Computed values

According to r2SCAN, ScPd5S [P4/mmm] has a formation energy of -0.63 eV/atom.
At the r2SCAN level, Ba2PuO2(PO4)2 [C2/m] shows a formation energy of -2.97 eV/atom.
According to r2SCAN, Ca2MgPd4Sb3 [P-4m2] has a formation energy of -0.81 eV/atom.
At the r2SCAN level, LaNiPdSb2 [P4/nmm] shows a formation energy of -0.82 eV/atom.
At the r2SCAN+U level, Sr3Fe2O4Cl2 [I4/mmm] shows a formation energy of -2.47 eV/atom.
At the r2SCAN level, Li3Sc2(PO4)3 [P2_1/c] shows a formation energy of -2.92 eV/atom.
At the r2SCAN level, YAuGa5 [P4/mmm] shows a formation energy of -0.35 eV/atom.
At the r2SCAN level, La6Ni3Zn [P21/m] shows a formation energy of -0.18 eV/atom.